DFT results

Q: What does DFT-r2SCAN give for the triclinic C16HfNb8Ta7 (10-3) surface in P-1?
A: The work function φ is 3.56 eV.

Task: estimate the HSE06, on the structure from r²SCAN+U, of the electrons alone, at long wavelengths result for monoclinic Fe4La3O12Sm in Pm.
Answer: real part of the refractive index 2.278 and n_max − n_min 0.028

Task: estimate the r²SCAN+rVV10 result for InGa2As3 in Cc.
Answer: V/N 24.3 Å3/atom

Q: What does r²SCAN+rVV10 give for C16 NiZr2 in I4/mcm?
A: The bulk modulus B0 is 126 GPa.
Experimentally, it has a bulk modulus of 119 GPa (CuAl2 type (C16), extrapolated to 0 K).